First-principles data

RbSn2Cl5 (Fmmm), Sb at the Sn position (SbSn), 1 in 8 | PBEsol (remark: doubtful: two programs disagree under PBEsol) | net spin magnetization integrated over the cell 0.999 μ_B | largest atomic spin magnetic moment 0.350 μ_B
GeSe2 (I-42d), Pt at the Ge position (PtGe), 1 in 16 | WC | net spin magnetization integrated over the cell 2 μ_B | largest atomic spin magnetic moment 0.486 μ_B
K2UO4 (I4/mmm), vanadium at the U position, 20% V | r²SCAN | net spin magnetization integrated over the cell 1 μ_B | largest atomic spin magnetic moment 0.127 μ_B
W3MoS4Se2Te2 (P3m1), Cl at the S position (ClS) (site 4 of 4), 1 in 16 | PBEsol (remark: doubtful) | net spin magnetization integrated over the cell 0.000 μ_B | largest atomic spin magnetic moment 0.000 μ_B